Computed values

Crystal & Symmetry & Case & Functional & Remark & Positron lifetime in the perfect crystal [ps] \\
\hline
Sc5Pt6Cd & Immm & vacancy: Pt1 & r2SCAN, with the LDA for the positron & - & 131 \\
ScHf$_5$N$_5$ & C2/m & - & r2SCAN, with the LDA for the positron & may be too short & 106 \\